Simulation summary

formula & case & theory & remark & Ga-69 isotropic HFCC [MHz] & ⁶⁹Ga hyperfine tensor principal component with the smallest absolute value [MHz] & intermediate-magnitude ⁶⁹Ga A-tensor principal component [MHz] & largest-magnitude principal component of the gallium-69 hyperfine interaction [MHz] \\
\hline
amorphous InGaZnO$_{4}$ with a low mass density of 5.53 g cm⁻³ & Ga atom (neighbours O at 1.83, 1.84, 1.86 and 1.90 Å; nearest metal Zn at 3.02 Å; 4.4 Å from the defect) at an O vacancy (charge +1; the missing O was bonded to 2 Ga and 2 Zn; nearest metals Zn at 1.8 Å, Ga at 2.1 Å, Ga at 2.4 Å, Zn at 2.6 Å and Ga at 3.1 Å) & HSE06 on r2SCAN geometries & not checked against measurements; a learned potential made the glass; this method's Ga and In couplings were 30 to 70% too small in two measured radicals; the isotropic part lacks core polarization; this form is never the stable one in HSE06 & 32.1 & 29.1 & 29.2 & 37.8 \\
Ga$_{2}$O$_{3}$ in the amorphous state & Ga atom (neighbours O at 1.83, 1.91, 1.97, 1.98 and 1.98 Å; nearest metal Ga at 2.72 Å; 4.62 Å from the defect) at an O vacancy (charge +1; the missing O was bonded to 3 Ga; nearest metals Ga at 1.7 Å, Ga at 2.1 Å, Ga at 2.4 Å, Ga at 2.6 Å and Ga at 3.3 Å) & HSE06 on r2SCAN geometries & not checked against measurements; a learned potential made the glass; this method's Ga and In couplings were 30 to 70% too small in two measured radicals; the isotropic part lacks core polarization; this form is never the stable one in HSE06 & 37.5 & 35.4 & 35.8 & 41.3 \\